DFT results

amorphous form of InGaZnO4, hydroxyl's H at interstitial H (charge -1; with two electrons trapped on metals)
functional: r2SCAN
remark: such values missed their lab check, which had only other elements; a learned potential made the glass; some sites may ionize in a larger cell; some sites aren't minima in HSE06; most sites include a lasting rearrangement of the glass; most sites are probably less stable than at charge +1
size of the quadrupole coupling C_Q of ²H (mean over 63 sites): 0.241 MHz
size of the quadrupole coupling C_Q of ²H (lowest of 63 sites): 0.149 MHz
size of the quadrupole coupling C_Q of ²H (highest of 63 sites): 0.307 MHz
scatter (1σ) of the size of the quadrupole coupling C_Q of ²H (over 63 sites): 0.038 MHz
size of the quadrupole coupling C_Q of ²H (mean over the 4 sites where its O is bonded to 2 Ga): 0.218 MHz
size of the quadrupole coupling C_Q of ²H (mean over the 3 sites where its O is bonded to 2 Ga and 1 Zn): 0.255 MHz